DFT results

Task: estimate the r2SCAN with HSE06 band edges result for a lithium atom occupying a zinc lattice site in monoclinic Mg1 O8 Zn7 (Cm) (at (0.58, 0, 0.67), Wyckoff 2a) (remark: further charges may be stable).
Answer: number of unpaired electrons (q = 0) 1 and number of unpaired electrons (q = -1) 0.00

Q: What does r2SCAN with HSE06 band edges give for a missing titanium atom in triclinic Bi6 O18 Te1 Ti3 (P1) (at (0.36, 0.04, 0.78), Wyckoff 1a)?
A: The number of unpaired electrons (q = +2) is 0.00, the number of unpaired electrons (q = +1) is 1, the number of unpaired electrons (q = 0) is 2, the number of unpaired electrons (q = -1) is 1, the number of unpaired electrons (q = -2) is 0.00 and the number of unpaired electrons (q = -4) is 0.00.

Task: estimate the r2SCAN with HSE06 band edges result for a boron-on-arsenic antisite in quartz-type BAsO4 (P3_121) (remark: further charges may be stable).
Answer: number of unpaired electrons (q = 0) 2, number of unpaired electrons (q = -1) 1 and number of unpaired electrons (q = -2) 0.00

Task: estimate the r2SCAN with HSE06 band edges result for an arsenic interstitial in α-Si3N4 (remark: further charges may be stable).
Answer: number of unpaired electrons (q = +3) 0.00, number of unpaired electrons (q = +2) 1, number of unpaired electrons (q = +1) 0.00, number of unpaired electrons (q = 0) 1, number of unpaired electrons (q = -1) 0.00 and number of unpaired electrons (q = -2) 1